1. gaseous Ge(SiH3), name: (silyl)germanium: binary-encounter-Bethe (BEB) theory on G0W0 levels//ωB97X-D3(BJ) (remark: this method missed its lab check) total electron-impact ionization cross section at the peak 9.64 Å²
2. amorphous oxide of In and Ga in the atomic ratio 1:2, O atom (bonded to 1 In and 2 Ga; to 2 In and 2 Ga without the defect; 3.73 Å from the defect) at an O vacancy (charge +2; the missing O was bonded to 3 In and 1 Ga; nearest metals In at 2.3 Å, In at 2.3 Å, Ga at 2.5 Å, In at 2.9 Å and Ga at 3.6 Å): DFT-r2SCAN (remark: not checked against measurements; a learned potential made the glass; includes a lasting rearrangement of the glass; without the cell's charged background, about 0.2 eV higher per unit of positive charge; with the core hole its sign may differ) initial-state ΔBE(O 1s) vs. the O mean in the defect-free film -0.02 eV, defect-induced initial-state shift in the O 1s binding energy of the same atom 0.17 eV
3. the reaction Ru(acac)2(CO)2* → Ru(CH3C(O)CHC(CH2)O)(acac)(CO)2* + H* on Ru(10-15) precovered with 5.9 CO per nm², 1.69 nm² cell, acac: acetylacetonate: optB88-vdW//rev-vdW-DF2 (remark: the same calculation in rev-vdW-DF2 missed its lab check on clean surfaces' barriers; any barrier to entering the layer is left out) TS energy vs. gas-phase reactant -2.10 eV
4. amorphous In-Zn oxide (In:Zn = 1:3), In atom (bonded to 6 O at 2.10 to 2.36 Å), defect-free, quenched sample 7: DFT-r2SCAN (remark: such values missed their lab check, which had only other elements; a learned potential made the glass) ¹¹⁵In nuclear quadrupole coupling constant (C_Q) -178 MHz, ηQ 0.62